Calculated properties

## Ti3AlC (Pm-3m)
HSE06 results
density of states within about 0.2 eV of the Fermi energy: 0.386 states/eV per atom